With PBEsol+SOC, we obtain for NbVRh$_2$Pt$_2$Zn$_2$ [C222, #21] (remark: doubtful: it includes the strain energy of another functional's geometry) an energy of mixing from NbRhPtZn and VRhPtZn in the I-4m2 structure of 4.749 meV/atom.